Computed values

When CH2C(O)CHC(CH)O* dissociation to CH2C(O)CHC(C)O* + H* at the (321) surface of molybdenum is calculated with RPBE//rev-vdW-DF2, the activation energy (Ea) relative to the adsorbed reactant state is 0.32 eV.
When a complex of the silicon vacancy and the nitrogen vacancy in beta-Si3N4 [P63/m] (on the N site with 3 Si neighbours at a mean 1.73 Å, net spin 2 μB at charge +1 and 1 μB at charge 0) is calculated with DD-r2SCAN (remark: such values missed their lab check), the full width at half maximum of the emission band at 0 K for electron capture at charge +1 is 0.60 eV.
We ran DFT (PBEsol) on rock salt Al0.75Sc0.25N with Gd on 16.7% of the cation sites (stress-free, one quasi-random Al28Sc12Gd8N48 cell) (remark: not checked against measurements) and found that its lattice constant a is 4.363 Å.
When an O atom (bonded to 3 In and 1 Zn at 1.93 to 2.48 Å) in amorphous In-Zn oxide (In:Zn = 1:1) (defect-free, quenched sample 1) is calculated with LAK on r2SCAN geometries (remark: such values missed their lab check; a learned potential made the glass), the ¹⁷O NMR quadrupolar coupling parameter C_Q is -1.84 MHz.
When As on Ga's site at the Ga core of the 30° Shockley partial in GaAs [F-43m] (Burgers vector 1/6⟨112⟩, line along ⟨110⟩, glide plane (111), core structure: glide set, with its core atoms paired along the line, one defect per 16.0 Å of line) is calculated with r2SCAN meta-GGA (remark: this method missed its lab check in Si; includes the potential of a charged line, which depends on the cell), the Eb to the dislocation (Eb > 0 attractive), EF − E_VBM = 0.18 eV is 1.64 eV and the Eb to the dislocation (Eb > 0 attractive), EF − E_VBM = 0.88 eV is 1.00 eV.
We ran transition-state theory on rev-vdW-DF2//r2SCAN+rVV10 on the reaction Hf(NEtMe)4 → Hf(NEtMe)3* + NEtMe* (Hf(NEtMe)4 = tetrakis(ethylmethylamido)hafnium) at a full inhibitor layer of ethanol (bound by EtOH → C2H5O* + ½ H2; 5.7 per nm²) on Ru (0001), bare (1.57 nm² cell, gas at 10 Pa) (remark: not checked against measurements; an unconfirmed saddle; the inhibitors move aside, over an unknown barrier; with estimated vibrations) and found that its log10 of the rate constant from the adsorbed state in s⁻¹ at 250 °C is -13.6.
We ran B2GP-PLYP-D3(BJ)//ωB97X-D3(BJ) on the CF3CF2CFCF2CF2CF3 + F⁻ channel of DEA to gaseous C6F14 (parent molecule: perfluorohexane) (remark: not checked against measurements) and found that its thermochemical threshold at 0 K is 1.36 eV.
When an O atom (bonded to 1 In, 1 Ga and 2 Zn; 3.18 Å from the defect) at interstitial H (charge -1; as H on metal; nearest metals In at 1.8 Å, Ga at 2.2 Å, Zn at 2.3 Å, In at 3.1 Å and In at 3.3 Å) in amorphous In-Ga-Zn oxide (In:Ga:Zn = 3:1:2) is calculated with LAK on r2SCAN geometries (remark: such values missed their lab check; a learned potential made the glass; usually not the lowest form at this charge), the ¹⁷O NMR quadrupolar coupling parameter C_Q is 2.38 MHz.
We ran r2SCAN meta-GGA on C on Si's site next to a vacancy of O in α-quartz SiO2 [P3221] (charge +2, atom: C with 3 O at 1.27 to 1.29 Å, part of the defect) and found that its QTAIM atomic charge of C in the ground state is 2.40 e.
When a Ga atom (bonded to 4 O; 3.87 Å from the defect) at an O vacancy (charge 0; the missing O was bonded to 1 In, 1 Ga and 1 Zn; nearest metals Ga at 1.5 Å, Zn at 1.6 Å, In at 2.2 Å, Zn at 3.3 Å and Zn at 3.4 Å) in amorphous indium gallium zinc oxide with an atomic ratio of In:Ga:Zn = 2:1:2 is calculated with r2SCAN meta-GGA (remark: such values missed their lab check; a learned potential made the glass), the ⁷¹Ga quadrupolar coupling constant C_Q is -19.2 MHz and the asymmetry parameter η of the electric field gradient tensor is 0.29.
When an O atom (bonded to 2 Ga and 1 Zn; 2.79 Å from the defect) at an O vacancy holding one H (charge +1; as H on metal; the missing O was bonded to 2 In and 1 Ga; nearest metals Ga at 1.7 Å, In at 2.0 Å, In at 2.4 Å, Ga at 3.3 Å and Zn at 3.8 Å) in amorphous InGaZnO4 of low density (4.75 g/cm³) is calculated with LAK on r2SCAN geometries (remark: such values missed their lab check; a learned potential made the glass), the ¹⁷O NMR quadrupolar coupling parameter C_Q is 5.09 MHz.
We ran transition-state theory on PBE0-D3(BJ) on the gas-phase reaction Rh(C5Me5)(CO)2 + H2 → RhH(CO)2 + C5Me5H (remark: not checked against measurements; the saddle lies below the separated products; oxidative addition wasn't searched) and found that its log10 of the pseudo-first-order rate coefficient (s⁻¹) at 200 °C under 100 Pa of the co-reactant is -12.3, its log10 of the pseudo-first-order rate coefficient (s⁻¹) at 300 °C under 100 Pa of the co-reactant is -9.5 and its log10 of the pseudo-first-order rate coefficient (s⁻¹) at 400 °C under 100 Pa of the co-reactant is -7.5.
When polar orthorhombic (Pca21) Hf0.5Zr0.5O2 with La on 6.25% of the cation sites and compensating vacancies on 1.56% of the O sites (stress-free, one quasi-random Hf15Zr15La2O63 cell, lowest unconstrained path found for polarization reversal in 32 formula units) is calculated with DFT-LDA (remark: not checked against measurements), the ferroelectric switching energy barrier is 39.4 meV per formula unit.
We ran r2SCAN meta-GGA on an N vacancy with added O near the interface of Al2O3 on GaN(0001) (1.5 Å into the GaN from interface 1, the Ga face, (0001), of GaN against Al2O3) (remark: one site in one model; shallow levels aren't counted) and found that its stable charge state across the GaN band gap is 1 e.
We ran HSE06 hybrid DFT on a complex of the gallium vacancy and an arsenic atom occupying a nitrogen lattice site in wurtzite GaN [P63mc] (charge -2, spin 1/2, about Cs symmetry, nucleus: Ga with 3 N at 1.95 to 1.97 Å and 1 As at 2.36 Å, 2.36 Å from the atom with the most spin, mean of 2 alike) (remark: the isotropic part lacks core polarization) and found that its ⁶⁹Ga A-tensor eigenvalue of least magnitude is 70.2 MHz, its middle principal value of A(⁶⁹Ga) by magnitude is 71.0 MHz and its largest-magnitude principal value of the ⁶⁹Ga hyperfine tensor is 107 MHz.
When a nitrogen atom occupying an oxygen lattice site in beta-Ga2O3 (on the O site with 3 Ga neighbours at a mean 1.87 Å, net spin 1 μB at charge 0 and 0 μB at charge -1, in a metastable form at charge -1) is calculated with HSE06 + one-dimensional multiphonon theory (remark: other routes probably dominate; such values missed their lab check badly, and real capture can be far faster), the direct MPE electron capture cross section at 300 K (initial charge 0) is 6.7e-18 cm², the direct MPE electron capture cross section at 150 K (initial charge 0) is 1e-17 cm², the direct MPE electron capture cross section at 450 K (initial charge 0) is 5e-18 cm², the electron trapping coefficient at 300 K via direct multiphonon emission, trap charge state 0 prior to capture is 1.5e-10 cm³/s and the thermal activation energy of σn near 300 K, electron capture at q = 0 is -0.02 eV.